Co2HfGa (P4/mmm) by r2SCAN → min. optical phonon freq. at Γ (imag. as negative) 111.9 cm⁻¹
SnGe7 (I-42m) by r2SCAN → min. optical phonon freq. at Γ (imag. as negative) 73.25 cm⁻¹
Ti₂Se₃ (No. 167) by PBEsol → min. optical phonon freq. at Γ (imag. as negative) 85.72 cm⁻¹
Pd7Zn (Fm-3m) by HSE06 → min. optical phonon freq. at Γ (imag. as negative) 82.09 cm⁻¹
ordered NbAs₀.₂₅P₀.₇₅ (No. 25), -3% isotropic strain within the (001) plane by PBEsol → min. optical phonon freq. at Γ (imag. as negative) 79.98 cm⁻¹
GeSn6C (P3m1), +2.4% biaxial strain in the (0001) plane, other dimensions held by r2SCAN → min. optical phonon freq. at Γ (imag. as negative) 31.07 cm⁻¹
MgTl₂SiS₄ (No. 121), cell parameters taken from K₂MgSiS₄ by PET-OMAD-S (machine-learned potential) → min. optical phonon freq. at Γ (imag. as negative) 23.19 cm⁻¹
Sn₃Mg₄GeP₈ (No. 1) by PBEsol → min. optical phonon freq. at Γ (imag. as negative) 58.92 cm⁻¹, orientationally averaged electronic relative permittivity ε_r,∞ 9.347, long-wavelength refractive index n_∞ averaged over polarisation directions 3.057